Simulation summary

| formula | symmetry | functional | enthalpy of formation [eV per atom] | experiment |
|---|---|---|---|---|
| ordered InAs0.25P0.75 | #121 | DFT (r2SCAN) | -0.4 | - |
| rhombohedral Cr2Se3 | R-3 | DFT (r2SCAN) | -0.8 | Cr2Se3 (γ): formation enthalpy = -246.7 kJ/mol (298 K) |